Relaxed structures from a DFT study of In at the coincidence interface of Mo(110) with TiN(001)

They can include metastable forms and reference structures, such as a clean host or a free molecule. Learned potentials proposed many of the starting structures, and made any amorphous part.

A periodic cell (InMo69N40Ti40), relaxed in r2SCAN with the first 32 atoms held:
150
Lattice="8.1857 0 0 1.819 10.29 0 0 0 22.2019" pbc="T T T"
N 4.09 0.006 18.455
N 6.087 2.063 18.514
N 3.911 8.24 18.514
N 8.182 0.006 18.633
Ti 6.169 0.065 18.627
Ti 4.034 2.012 18.583
Ti 6.021 4.099 18.626
Ti 3.978 6.204 18.626
Ti 5.964 8.291 18.583
Ti 3.829 10.238 18.627
N 2.019 2.012 18.674
Ti 8.172 2.114 18.725
N 4.009 4.093 18.707
N 8.087 4.115 18.713
Ti 1.993 4.153 18.685
N 1.911 6.188 18.713
N 5.989 6.21 18.707
Ti 8.005 6.15 18.685
Ti 1.826 8.189 18.725
N 7.979 8.291 18.674
Mo 4.085 3.926 20.912
Mo 5.914 6.377 20.912
Mo 2.296 1.406 21.02
Mo 7.702 8.897 21.02
Mo 7.676 1.219 21.227
Mo 5.025 1.287 21.184
Mo 6.89 3.856 21.203
Mo 3.109 6.447 21.203
Mo 4.973 9.016 21.184
Mo 2.322 9.084 21.227
Mo 1.296 3.853 21.275
Mo 8.702 6.45 21.275
Mo 3.184 2.595 1.111
Mo 5.884 2.569 1.098
Mo 2.309 5.134 1.149
Mo 5.008 5.14 1.094
Mo 4.122 7.711 1.097
Mo 6.825 7.69 1.112
Mo 5.912 10.287 1.064
Mo 1.378 0.039 1.157
Mo 0.463 2.544 1.172
Mo 7.703 5.147 1.153
Mo 9.547 7.739 1.171
Mo 8.633 10.246 1.159
Mo 3.205 6.412 3.349
Mo 5.908 6.422 3.347
Mo 8.648 6.422 3.35
Mo 7.715 9.001 3.344
Mo 2.299 1.269 3.351
Mo 5.007 1.275 3.355
Mo 7.728 1.273 3.372
Mo 1.379 3.835 3.36
Mo 4.105 3.848 3.364
Mo 6.82 3.841 3.35
Mo 2.295 8.999 3.353
Mo 5.021 8.985 3.363
Mo 7.715 5.085 5.514
Mo 1.393 7.745 5.498
Mo 0.478 2.531 5.575
Mo 5.916 2.542 5.58
Mo 3.215 2.55 5.596
Mo 2.284 5.13 5.586
Mo 5.016 5.117 5.586
Mo 4.115 7.701 5.564
Mo 6.835 7.685 5.62
Mo 3.202 10.274 5.591
Mo 5.92 10.274 5.57
Mo 8.639 10.271 5.597
Mo 2.3 1.23 7.798
Mo 7.748 1.229 7.809
Mo 1.402 3.72 7.809
Mo 4.126 3.852 7.833
Mo 6.925 3.855 7.795
Mo 3.212 6.369 7.772
Mo 5.867 6.388 7.844
In 8.688 6.418 7.754
Mo 4.969 8.936 7.843
Mo 2.265 8.968 7.814
Mo 7.679 9.033 7.818
Mo 5.051 1.327 7.852
Mo 6.395 0.145 9.982
Mo 3.731 2.048 10.033
Mo 8.354 2.428 9.998
Mo 3.583 10.135 9.97
Mo 5.736 4.07 10.089
Mo 2.222 4.495 10.077
Mo 4.269 6.309 10.085
Mo 1.613 7.86 10.07
Mo 6.227 8.314 10.062
Mo 7.743 5.963 10.214
Ti 4.074 0.027 12.075
Ti 8.171 0.018 12.11
Ti 1.984 2.092 12.127
Ti 6.079 2.072 12.123
Ti 3.896 8.259 12.145
N 2.016 0.015 12.178
N 6.139 0.028 12.18
N 4.017 2.066 12.207
N 8.137 2.086 12.194
Ti 3.979 4.145 12.194
Ti 8.087 4.128 12.173
Ti 1.901 6.193 12.201
Ti 5.981 6.193 12.226
N 1.841 8.241 12.214
N 5.954 8.275 12.231
Ti 7.984 8.251 12.167
N 6.02 4.109 12.261
N 1.945 4.151 12.268
N 3.948 6.214 12.267
N 8.02 6.175 12.286
Ti 2.027 0.014 14.287
N 4.08 0.019 14.255
Ti 6.135 0.025 14.287
N 8.174 0.018 14.289
N 1.987 2.074 14.315
Ti 4.031 2.063 14.303
N 6.084 2.071 14.283
Ti 8.134 2.076 14.296
Ti 6.031 4.116 14.346
Ti 8.029 6.181 14.343
Ti 1.849 8.25 14.314
N 7.993 8.249 14.327
N 3.898 8.252 14.296
Ti 5.949 8.264 14.316
Ti 1.948 4.133 14.364
N 3.989 4.13 14.356
N 8.083 4.129 14.352
N 1.898 6.191 14.358
Ti 3.948 6.199 14.353
N 5.991 6.19 14.369
Ti 4.085 0.013 16.442
N 6.136 0.011 16.449
N 2.035 0.013 16.45
Ti 8.179 0.012 16.489
Ti 1.982 2.062 16.509
N 4.039 2.067 16.453
Ti 6.098 2.059 16.46
N 8.136 2.065 16.483
N 1.945 4.125 16.53
Ti 3.988 4.121 16.535
N 6.044 4.127 16.498
Ti 8.095 4.115 16.521
Ti 1.894 6.194 16.518
N 3.946 6.185 16.5
Ti 6.003 6.19 16.539
N 8.045 6.188 16.526
N 1.853 8.249 16.49
N 5.951 8.246 16.458
Ti 3.892 8.253 16.46
Ti 8.008 8.253 16.512

A slab (InMo69N40Ti40), relaxed in r2SCAN with the first 32 atoms held:
150
Lattice="8.1857 0 0 1.819 10.29 0 0 0 33.25" pbc="T T F"
N 4.089 0.005 12.863
N 6.086 2.062 12.922
N 3.911 8.238 12.922
N 8.182 0.005 13.041
Ti 6.168 0.064 13.035
Ti 4.034 2.011 12.991
Ti 6.02 4.098 13.034
Ti 3.977 6.202 13.034
Ti 5.963 8.289 12.991
Ti 3.829 10.236 13.035
N 2.019 2.01 13.082
Ti 8.172 2.113 13.133
N 4.009 4.092 13.115
N 8.086 4.113 13.121
Ti 1.993 4.152 13.093
Ti 8.005 6.148 13.093
N 1.911 6.187 13.121
N 5.988 6.208 13.115
Ti 1.825 8.187 13.133
N 7.979 8.29 13.082
Mo 4.084 3.924 15.32
Mo 5.913 6.376 15.32
Mo 2.296 1.404 15.428
Mo 7.701 8.896 15.428
Mo 7.676 1.217 15.636
Mo 5.024 1.285 15.592
Mo 6.889 3.854 15.612
Mo 3.108 6.446 15.612
Mo 4.973 9.015 15.592
Mo 2.321 9.083 15.636
Mo 1.295 3.851 15.683
Mo 8.702 6.449 15.683
N 2.042 0.005 6.498
N 6.136 0.005 6.498
N 4.043 2.067 6.505
N 8.138 2.067 6.509
N 1.952 4.123 6.532
N 6.045 4.124 6.524
N 3.952 6.176 6.524
N 8.045 6.177 6.532
N 1.859 8.233 6.509
N 5.954 8.233 6.505
Ti 4.089 0.005 6.669
Ti 8.182 0.005 6.69
Ti 1.997 2.068 6.703
Ti 6.091 2.069 6.685
Ti 3.998 4.125 6.712
Ti 8.091 4.125 6.714
Ti 1.906 6.175 6.714
Ti 5.999 6.176 6.712
Ti 3.906 8.231 6.685
Ti 8 8.232 6.703
Ti 2.038 0.005 8.713
N 4.089 0.005 8.677
Ti 6.14 0.005 8.713
N 8.182 0.005 8.716
N 1.997 2.065 8.735
Ti 4.042 2.066 8.722
N 6.092 2.065 8.701
Ti 8.14 2.064 8.722
Ti 1.952 4.121 8.746
Ti 6.044 4.125 8.739
N 8.091 4.122 8.747
N 1.906 6.178 8.747
Ti 3.953 6.175 8.739
Ti 8.045 6.179 8.746
Ti 1.857 8.236 8.722
N 3.905 8.235 8.701
Ti 5.955 8.235 8.722
N 8 8.235 8.735
N 3.998 4.122 8.751
N 5.999 6.178 8.752
Ti 4.089 0.005 10.83
Ti 6.102 2.06 10.843
Ti 3.895 8.24 10.843
N 2.038 0.005 10.871
N 6.14 0.005 10.871
Ti 8.182 0.005 10.862
Ti 1.989 2.057 10.879
N 4.042 2.064 10.872
N 8.141 2.062 10.904
N 1.95 4.12 10.931
Ti 3.994 4.117 10.908
N 6.047 4.125 10.903
Ti 8.098 4.114 10.885
Ti 1.899 6.187 10.885
N 3.951 6.176 10.903
Ti 6.003 6.183 10.909
N 8.047 6.18 10.932
N 1.856 8.238 10.905
N 5.956 8.236 10.872
Ti 8.008 8.243 10.879
Mo 3.176 2.597 17.728
Mo 5.877 2.576 17.709
Mo 4.994 5.145 17.71
Mo 4.112 7.712 17.713
Mo 6.818 7.691 17.733
Mo 5.905 10.289 17.675
Mo 1.365 0.04 17.776
Mo 0.456 2.547 17.793
Mo 2.295 5.138 17.768
Mo 7.691 5.152 17.768
Mo 9.536 7.742 17.788
Mo 8.628 10.248 17.775
Mo 2.285 1.271 19.97
Mo 4.995 1.282 19.971
Mo 7.708 1.287 19.979
Mo 1.355 3.849 19.974
Mo 4.088 3.849 19.966
Mo 6.808 3.862 19.967
Mo 3.178 6.424 19.976
Mo 5.89 6.433 19.973
Mo 8.639 6.423 19.985
Mo 2.277 8.998 19.986
Mo 4.995 8.999 19.978
Mo 7.702 9 19.977
Mo 5.886 2.549 22.205
Mo 3.172 2.56 22.202
Mo 8.633 2.566 22.191
Mo 4.998 5.136 22.2
Mo 7.716 5.131 22.19
Mo 2.273 5.153 22.215
Mo 4.091 7.731 22.218
Mo 6.822 7.702 22.191
Mo 9.541 7.713 22.21
Mo 3.164 10.286 22.209
Mo 5.886 10.271 22.229
Mo 8.632 10.277 22.209
Mo 7.707 1.285 24.422
Mo 1.369 3.834 24.43
Mo 4.09 3.844 24.431
Mo 6.824 3.847 24.437
Mo 3.164 6.419 24.442
Mo 5.857 6.426 24.391
Mo 5.025 8.978 24.438
Mo 7.716 9.029 24.404
Mo 2.267 1.258 24.459
Mo 4.982 1.293 24.46
Mo 8.607 6.447 24.467
Mo 2.294 8.967 24.456
Mo 3.18 2.613 26.532
Mo 5.912 2.646 26.519
Mo 2.294 5.076 26.523
Mo 5.015 5.139 26.516
Mo 7.766 5.109 26.512
Mo 1.374 7.675 26.479
Mo 8.706 10.257 26.538
Mo 1.146 0.074 26.567
Mo 0.469 2.526 26.588
In 6.641 7.818 26.828

A slab (InMo69N40Ti40), relaxed in r2SCAN with the first 32 atoms held:
150
Lattice="8.1857 0 0 1.819 10.29 0 0 0 33.25" pbc="T T F"
N 4.089 0.005 12.863
N 6.086 2.062 12.922
N 3.911 8.238 12.922
N 8.182 0.005 13.041
Ti 6.168 0.064 13.035
Ti 4.034 2.011 12.991
Ti 6.02 4.098 13.034
Ti 3.977 6.202 13.034
Ti 5.963 8.289 12.991
Ti 3.829 10.236 13.035
N 2.019 2.01 13.082
Ti 8.172 2.113 13.133
N 4.009 4.092 13.115
N 8.086 4.113 13.121
Ti 1.993 4.152 13.093
Ti 8.005 6.148 13.093
N 1.911 6.187 13.121
N 5.988 6.208 13.115
Ti 1.825 8.187 13.133
N 7.979 8.29 13.082
Mo 4.084 3.924 15.32
Mo 5.913 6.376 15.32
Mo 2.296 1.404 15.428
Mo 7.701 8.896 15.428
Mo 7.676 1.217 15.636
Mo 5.024 1.285 15.592
Mo 6.889 3.854 15.612
Mo 3.108 6.446 15.612
Mo 4.973 9.015 15.592
Mo 2.321 9.083 15.636
Mo 1.295 3.851 15.683
Mo 8.702 6.449 15.683
N 2.042 0.005 6.499
N 6.136 0.005 6.499
N 4.043 2.067 6.506
N 8.138 2.067 6.51
N 1.952 4.123 6.532
N 6.045 4.124 6.524
N 3.953 6.176 6.524
N 8.045 6.177 6.532
N 1.859 8.233 6.509
N 5.954 8.233 6.506
Ti 4.089 0.005 6.67
Ti 8.182 0.005 6.691
Ti 1.997 2.068 6.703
Ti 6.091 2.069 6.686
Ti 3.998 4.124 6.713
Ti 8.091 4.125 6.715
Ti 1.906 6.175 6.714
Ti 5.999 6.176 6.713
Ti 3.906 8.231 6.686
Ti 8 8.232 6.703
Ti 2.038 0.004 8.714
N 4.089 0.005 8.677
Ti 6.14 0.005 8.714
N 8.182 0.005 8.717
N 1.997 2.065 8.735
Ti 4.042 2.066 8.723
N 6.092 2.065 8.701
Ti 8.14 2.064 8.722
Ti 1.952 4.121 8.747
Ti 6.045 4.125 8.739
N 8.092 4.122 8.747
N 1.906 6.178 8.747
Ti 3.953 6.175 8.739
Ti 8.045 6.179 8.747
Ti 1.857 8.236 8.722
N 3.906 8.235 8.701
Ti 5.955 8.234 8.723
N 8.001 8.235 8.735
N 3.998 4.122 8.752
N 6 6.178 8.752
Ti 4.089 0.005 10.83
Ti 6.102 2.06 10.844
Ti 3.895 8.24 10.843
N 2.038 0.004 10.872
N 6.14 0.005 10.872
Ti 8.182 0.005 10.861
Ti 1.989 2.057 10.88
N 4.042 2.064 10.872
N 8.141 2.062 10.905
N 1.951 4.12 10.932
Ti 3.994 4.117 10.909
N 6.047 4.125 10.904
Ti 8.098 4.114 10.886
Ti 1.9 6.187 10.886
N 3.951 6.175 10.904
Ti 6.003 6.183 10.91
N 8.047 6.18 10.932
N 1.856 8.237 10.905
N 5.956 8.236 10.873
Ti 8.008 8.242 10.88
Mo 4.094 0.008 17.672
Mo 3.178 2.603 17.732
Mo 5.884 2.586 17.715
Mo 5.001 5.155 17.709
Mo 4.121 7.724 17.713
Mo 6.823 7.704 17.729
Mo 1.371 0.047 17.777
Mo 0.464 2.557 17.788
Mo 2.308 5.148 17.77
Mo 7.699 5.16 17.767
Mo 9.541 7.751 17.79
Mo 8.635 10.261 17.779
Mo 2.304 1.292 19.969
Mo 5.001 1.298 19.978
Mo 7.72 1.295 19.984
Mo 1.361 3.866 19.979
Mo 4.109 3.871 19.976
Mo 6.819 3.87 19.968
Mo 3.185 6.44 19.975
Mo 5.906 6.445 19.97
Mo 8.647 6.451 19.987
Mo 2.295 9.017 19.993
Mo 5.004 9.015 19.983
Mo 7.708 9.025 19.972
Mo 1.361 0.011 22.213
Mo 4.094 0.01 22.248
Mo 6.824 0.01 22.207
Mo 0.477 2.591 22.193
Mo 3.185 2.585 22.208
Mo 5.896 2.571 22.201
Mo 2.295 5.173 22.201
Mo 5.001 5.16 22.196
Mo 7.734 5.15 22.194
Mo 4.113 7.745 22.213
Mo 6.824 7.731 22.212
Mo 9.541 7.732 22.197
Mo 7.699 1.34 24.414
Mo 1.369 3.854 24.43
Mo 4.139 3.867 24.449
Mo 6.845 3.898 24.381
Mo 3.142 6.448 24.421
Mo 8.657 6.435 24.416
Mo 5.903 6.462 24.399
Mo 2.301 9.009 24.415
Mo 7.749 9.024 24.448
Mo 2.287 1.275 24.453
Mo 5.015 1.324 24.479
Mo 5.021 8.987 24.487
Mo 6.788 7.717 26.419
Mo 1.15 0.037 26.515
Mo 6.925 0.09 26.457
Mo 3.062 2.504 26.547
Mo 8.607 2.632 26.509
Mo 7.671 5.254 26.533
Mo 2.399 4.898 26.591
Mo 5.485 3.916 26.738
Mo 4.558 6.21 26.722
In 1.585 7.63 27.018

A slab (InMo69N40Ti40), relaxed in r2SCAN with the first 32 atoms held:
150
Lattice="8.1857 0 0 1.819 10.29 0 0 0 33.25" pbc="T T F"
N 4.089 0.005 12.863
N 6.086 2.062 12.922
N 3.911 8.238 12.922
N 8.182 0.005 13.041
Ti 6.168 0.064 13.035
Ti 4.034 2.011 12.991
Ti 6.02 4.098 13.034
Ti 3.977 6.202 13.034
Ti 5.963 8.289 12.991
Ti 3.829 10.236 13.035
N 2.019 2.01 13.082
Ti 8.172 2.113 13.133
N 4.009 4.092 13.115
N 8.086 4.113 13.121
Ti 1.993 4.152 13.093
Ti 8.005 6.148 13.093
N 1.911 6.187 13.121
N 5.988 6.208 13.115
Ti 1.825 8.187 13.133
N 7.979 8.29 13.082
Mo 4.084 3.924 15.32
Mo 5.913 6.376 15.32
Mo 2.296 1.404 15.428
Mo 7.701 8.896 15.428
Mo 7.676 1.217 15.636
Mo 5.024 1.285 15.592
Mo 6.889 3.854 15.612
Mo 3.108 6.446 15.612
Mo 4.973 9.015 15.592
Mo 2.321 9.083 15.636
Mo 1.295 3.851 15.683
Mo 8.702 6.449 15.683
N 2.042 0.005 6.499
N 6.136 0.005 6.499
N 4.044 2.067 6.505
N 8.138 2.067 6.51
N 1.952 4.123 6.532
N 6.045 4.124 6.524
N 3.952 6.176 6.524
N 8.045 6.177 6.532
N 1.859 8.233 6.51
N 5.954 8.233 6.505
Ti 4.089 0.005 6.669
Ti 8.182 0.005 6.69
Ti 1.997 2.068 6.703
Ti 6.091 2.069 6.686
Ti 3.998 4.125 6.713
Ti 8.091 4.125 6.715
Ti 1.906 6.175 6.715
Ti 5.999 6.176 6.713
Ti 3.906 8.231 6.686
Ti 8 8.232 6.703
Ti 2.038 0.005 8.713
N 4.089 0.005 8.677
Ti 6.14 0.005 8.713
N 8.182 0.005 8.716
N 1.997 2.065 8.736
Ti 4.042 2.066 8.722
N 6.092 2.065 8.701
Ti 8.14 2.064 8.722
Ti 1.953 4.121 8.747
Ti 6.044 4.125 8.74
N 8.092 4.122 8.747
N 1.906 6.178 8.747
Ti 3.953 6.175 8.739
Ti 8.045 6.179 8.746
Ti 1.857 8.236 8.722
N 3.906 8.235 8.701
Ti 5.956 8.234 8.722
N 8.001 8.235 8.736
N 3.998 4.122 8.752
N 6 6.178 8.752
Ti 4.089 0.005 10.83
Ti 6.102 2.06 10.844
Ti 3.895 8.24 10.843
N 2.038 0.005 10.872
N 6.14 0.005 10.872
Ti 8.182 0.005 10.862
Ti 1.989 2.057 10.88
N 4.042 2.064 10.872
N 8.141 2.062 10.905
N 1.951 4.12 10.932
Ti 3.995 4.117 10.909
N 6.047 4.125 10.904
Ti 8.098 4.114 10.885
Ti 1.9 6.187 10.885
N 3.951 6.176 10.903
Ti 6.003 6.183 10.909
N 8.047 6.18 10.932
N 1.856 8.238 10.905
N 5.956 8.236 10.872
Ti 8.008 8.243 10.879
Mo 4.09 0.006 17.679
Mo 3.176 2.605 17.729
Mo 5.88 2.584 17.712
Mo 5 5.152 17.716
Mo 4.121 7.719 17.711
Mo 6.823 7.7 17.727
Mo 1.365 0.047 17.779
Mo 0.46 2.554 17.787
Mo 2.305 5.145 17.773
Mo 7.697 5.157 17.772
Mo 9.538 7.748 17.788
Mo 8.63 10.258 17.775
Mo 2.294 1.295 19.971
Mo 4.993 1.297 19.972
Mo 7.708 1.301 19.989
Mo 1.355 3.868 19.987
Mo 4.108 3.859 19.978
Mo 6.819 3.869 19.983
Mo 3.179 6.438 19.972
Mo 5.903 6.438 19.976
Mo 8.639 6.444 19.985
Mo 2.295 9.01 19.976
Mo 5.003 9.008 19.969
Mo 7.713 9.015 19.973
Mo 1.362 0.01 22.196
Mo 4.107 0.023 22.216
Mo 6.833 0.009 22.197
Mo 0.459 2.577 22.211
Mo 3.171 2.59 22.203
Mo 5.905 2.574 22.235
Mo 7.704 5.135 22.211
Mo 2.275 5.151 22.196
Mo 4.993 5.151 22.201
Mo 4.107 7.729 22.208
Mo 6.817 7.729 22.208
Mo 9.539 7.719 22.201
Mo 2.293 1.28 24.421
Mo 5.001 1.296 24.419
Mo 7.714 1.304 24.446
Mo 6.799 3.846 24.443
Mo 1.331 3.896 24.431
Mo 4.117 3.857 24.437
Mo 3.179 6.45 24.413
Mo 8.644 6.467 24.419
Mo 2.283 9.009 24.402
Mo 7.708 9.044 24.436
Mo 5.944 6.433 24.477
Mo 5.001 9.026 24.45
Mo 3.026 2.667 26.547
Mo 4.902 5.283 26.543
Mo 4.047 7.674 26.523
Mo 6.768 7.872 26.474
Mo 0.632 2.522 26.56
Mo 2.381 5.09 26.559
Mo 9.498 7.724 26.579
Mo 8.858 10.133 26.588
Mo 3.083 10.288 26.569
In 7.746 5.217 27.032

A slab (InMo70N40Ti40), relaxed in r2SCAN with the first 32 atoms held:
151
Lattice="8.1857 0 0 1.819 10.29 0 0 0 33.25" pbc="T T F"
N 4.089 0.005 12.863
N 6.086 2.062 12.922
N 3.911 8.238 12.922
N 8.182 0.005 13.041
Ti 6.168 0.064 13.035
Ti 4.034 2.011 12.991
Ti 6.02 4.098 13.034
Ti 3.977 6.202 13.034
Ti 5.963 8.289 12.991
Ti 3.829 10.236 13.035
N 2.019 2.01 13.082
Ti 8.172 2.113 13.133
N 4.009 4.092 13.115
N 8.086 4.113 13.121
Ti 1.993 4.152 13.093
Ti 8.005 6.148 13.093
N 1.911 6.187 13.121
N 5.988 6.208 13.115
Ti 1.825 8.187 13.133
N 7.979 8.29 13.082
Mo 4.084 3.924 15.32
Mo 5.913 6.376 15.32
Mo 2.296 1.404 15.428
Mo 7.701 8.896 15.428
Mo 7.676 1.217 15.636
Mo 5.024 1.285 15.592
Mo 6.889 3.854 15.612
Mo 3.108 6.446 15.612
Mo 4.973 9.015 15.592
Mo 2.321 9.083 15.636
Mo 1.295 3.851 15.683
Mo 8.702 6.449 15.683
In 4.039 2.096 4.22
N 8.138 2.068 6.504
N 6.049 4.132 6.548
N 3.95 6.18 6.523
N 8.044 6.178 6.539
N 1.859 8.235 6.517
N 5.954 8.231 6.508
N 3.857 10.289 6.521
N 7.964 10.283 6.528
N 4.043 2.066 6.551
Ti 6.123 2.066 6.65
N 1.942 4.135 6.565
Ti 5.913 10.264 6.629
Ti 8.184 0.002 6.691
Ti 1.965 2.076 6.661
Ti 8.088 4.13 6.716
Ti 3.989 4.156 6.66
Ti 1.902 6.177 6.715
Ti 6.001 6.175 6.712
Ti 3.902 8.232 6.687
Ti 8.004 8.232 6.704
Ti 2.044 0.007 8.714
N 4.089 0.006 8.662
Ti 6.135 0.007 8.718
N 8.183 0.005 8.717
N 2 2.066 8.716
Ti 4.044 2.065 8.674
N 6.088 2.066 8.687
Ti 8.139 2.065 8.729
N 3.997 4.12 8.729
Ti 6.038 4.122 8.74
N 8.091 4.123 8.749
N 1.905 6.178 8.748
Ti 3.955 6.176 8.741
Ti 1.859 8.236 8.729
N 3.905 8.236 8.704
Ti 5.953 8.235 8.727
N 8.001 8.235 8.736
Ti 1.956 4.12 8.754
N 5.999 6.177 8.753
Ti 8.042 6.179 8.754
Ti 4.089 0.008 10.836
Ti 6.103 2.059 10.849
Ti 3.894 8.242 10.842
N 2.039 0.007 10.874
N 6.139 0.007 10.874
Ti 8.182 0.009 10.86
Ti 1.99 2.057 10.894
N 4.041 2.065 10.864
N 8.141 2.063 10.902
N 1.951 4.119 10.935
Ti 3.994 4.112 10.929
N 6.045 4.124 10.905
Ti 8.097 4.111 10.88
Ti 1.899 6.185 10.883
N 3.951 6.173 10.901
Ti 6.003 6.182 10.904
N 8.047 6.18 10.933
N 1.856 8.238 10.907
N 5.955 8.239 10.872
Ti 8.009 8.245 10.878
Mo 4.09 0.007 17.677
Mo 3.177 2.601 17.727
Mo 5.88 2.581 17.712
Mo 4.999 5.152 17.71
Mo 4.119 7.722 17.711
Mo 6.821 7.702 17.726
Mo 1.368 0.047 17.778
Mo 0.46 2.553 17.788
Mo 2.304 5.145 17.767
Mo 7.694 5.158 17.767
Mo 9.538 7.751 17.788
Mo 8.631 10.257 17.778
Mo 2.296 1.284 19.977
Mo 4.995 1.297 19.978
Mo 7.708 1.292 19.986
Mo 1.358 3.86 19.975
Mo 4.103 3.862 19.971
Mo 6.818 3.868 19.972
Mo 3.181 6.438 19.972
Mo 5.897 6.444 19.971
Mo 8.641 6.446 19.975
Mo 2.292 9.013 19.986
Mo 5.004 9.009 19.978
Mo 7.704 9.022 19.977
Mo 1.357 0.014 22.209
Mo 4.091 0.009 22.25
Mo 6.825 0.004 22.209
Mo 0.464 2.581 22.198
Mo 3.177 2.588 22.209
Mo 5.885 2.56 22.21
Mo 7.721 5.142 22.183
Mo 2.28 5.165 22.183
Mo 5 5.154 22.194
Mo 4.116 7.748 22.21
Mo 6.824 7.72 22.209
Mo 9.537 7.727 22.198
Mo 2.284 1.276 24.448
Mo 7.694 1.318 24.428
Mo 1.341 3.871 24.418
Mo 4.107 3.86 24.435
Mo 6.827 3.88 24.382
Mo 3.174 6.429 24.382
Mo 5.893 6.448 24.437
Mo 8.66 6.439 24.418
Mo 2.307 8.991 24.427
Mo 7.717 9.033 24.447
Mo 4.993 1.317 24.472
Mo 5.008 8.991 24.473
Mo 3.045 2.583 26.508
Mo 8.611 2.62 26.515
Mo 1.39 7.691 26.514
Mo 6.956 7.729 26.508
Mo 1.168 0.113 26.576
Mo 2.334 5.096 26.559
Mo 7.667 5.216 26.56
Mo 8.834 10.197 26.578
Mo 5.41 4.024 26.748
Mo 4.589 6.293 26.748

A slab (InMo69N40Ti40), relaxed in r2SCAN with the first 32 atoms held:
150
Lattice="8.1857 0 0 1.819 10.29 0 0 0 33.25" pbc="T T F"
N 4.089 0.005 12.863
N 6.086 2.062 12.922
N 3.911 8.238 12.922
N 8.182 0.005 13.041
Ti 6.168 0.064 13.035
Ti 4.034 2.011 12.991
Ti 6.02 4.098 13.034
Ti 3.977 6.202 13.034
Ti 5.963 8.289 12.991
Ti 3.829 10.236 13.035
N 2.019 2.01 13.082
Ti 8.172 2.113 13.133
N 4.009 4.092 13.115
N 8.086 4.113 13.121
Ti 1.993 4.152 13.093
Ti 8.005 6.148 13.093
N 1.911 6.187 13.121
N 5.988 6.208 13.115
Ti 1.825 8.187 13.133
N 7.979 8.29 13.082
Mo 4.084 3.924 15.32
Mo 5.913 6.376 15.32
Mo 2.296 1.404 15.428
Mo 7.701 8.896 15.428
Mo 7.676 1.217 15.636
Mo 5.024 1.285 15.592
Mo 6.889 3.854 15.612
Mo 3.108 6.446 15.612
Mo 4.973 9.015 15.592
Mo 2.321 9.083 15.636
Mo 1.295 3.851 15.683
Mo 8.702 6.449 15.683
N 2.042 0.005 6.499
N 6.136 0.005 6.499
N 4.043 2.067 6.506
N 8.138 2.067 6.509
N 1.952 4.123 6.532
N 6.045 4.124 6.524
N 3.952 6.176 6.524
N 8.045 6.177 6.532
N 1.859 8.233 6.509
N 5.954 8.233 6.505
Ti 4.089 0.005 6.669
Ti 8.182 0.005 6.69
Ti 1.997 2.068 6.703
Ti 6.091 2.07 6.686
Ti 3.998 4.124 6.713
Ti 8.091 4.125 6.714
Ti 1.906 6.175 6.714
Ti 5.999 6.175 6.713
Ti 3.906 8.231 6.685
Ti 8 8.232 6.703
Ti 2.038 0.005 8.713
N 4.089 0.005 8.676
Ti 6.14 0.005 8.714
N 8.182 0.005 8.716
N 1.997 2.065 8.735
Ti 4.042 2.066 8.723
N 6.092 2.065 8.701
Ti 8.14 2.064 8.722
Ti 1.952 4.121 8.746
Ti 6.044 4.125 8.739
N 8.091 4.122 8.747
N 1.906 6.178 8.746
Ti 3.953 6.175 8.74
Ti 8.045 6.179 8.747
Ti 1.857 8.236 8.721
N 3.906 8.235 8.701
Ti 5.956 8.234 8.722
N 8.001 8.235 8.735
N 3.998 4.122 8.751
N 6 6.178 8.752
Ti 4.089 0.005 10.83
Ti 6.102 2.06 10.843
Ti 3.895 8.24 10.843
N 2.038 0.005 10.872
N 6.14 0.005 10.872
Ti 8.182 0.005 10.861
Ti 1.989 2.057 10.879
N 4.042 2.064 10.872
N 8.141 2.062 10.905
N 1.95 4.12 10.931
Ti 3.994 4.117 10.908
N 6.046 4.124 10.903
Ti 8.098 4.114 10.886
Ti 1.9 6.187 10.885
N 3.951 6.176 10.903
Ti 6.003 6.183 10.909
N 8.047 6.18 10.932
N 1.856 8.238 10.904
N 5.956 8.236 10.872
Ti 8.008 8.243 10.88
Mo 4.089 0.004 17.677
Mo 3.173 2.602 17.725
Mo 5.877 2.579 17.715
Mo 5.002 5.147 17.713
Mo 4.117 7.719 17.708
Mo 6.815 7.702 17.729
Mo 1.37 0.044 17.782
Mo 0.451 2.552 17.791
Mo 2.302 5.14 17.765
Mo 7.694 5.156 17.765
Mo 9.536 7.75 17.787
Mo 8.629 10.254 17.778
Mo 2.291 1.284 19.97
Mo 4.992 1.296 19.977
Mo 7.706 1.285 19.983
Mo 1.357 3.854 19.987
Mo 4.093 3.861 19.974
Mo 6.806 3.858 19.978
Mo 3.183 6.439 19.964
Mo 5.895 6.437 19.973
Mo 8.634 6.44 19.965
Mo 2.285 9.013 19.991
Mo 5.008 9.013 19.984
Mo 7.703 9.014 19.973
Mo 1.361 0.014 22.192
Mo 6.804 0.013 22.219
Mo 3.192 2.572 22.232
Mo 5.89 2.557 22.213
Mo 8.64 2.582 22.187
Mo 7.708 5.142 22.194
Mo 2.26 5.172 22.174
Mo 4.988 5.153 22.194
Mo 4.115 7.743 22.205
Mo 6.826 7.708 22.203
Mo 9.545 7.715 22.183
Mo 4.083 0.002 22.256
Mo 2.219 1.318 24.413
Mo 7.769 1.281 24.406
Mo 1.316 3.884 24.401
Mo 4.048 3.93 24.41
Mo 6.801 3.856 24.387
Mo 3.164 6.447 24.377
Mo 5.873 6.445 24.448
Mo 8.646 6.43 24.403
Mo 2.315 8.984 24.403
Mo 7.762 8.951 24.422
Mo 4.999 9.002 24.454
In 4.999 1.291 24.969
Mo 6.986 7.729 26.511
Mo 1.249 0.116 26.577
Mo 8.613 2.597 26.559
Mo 2.915 2.695 26.583
Mo 2.294 5.135 26.558
Mo 7.663 5.244 26.557
Mo 1.407 7.721 26.554
Mo 8.941 10.138 26.636
Mo 5.359 4.108 26.745
Mo 4.589 6.365 26.761
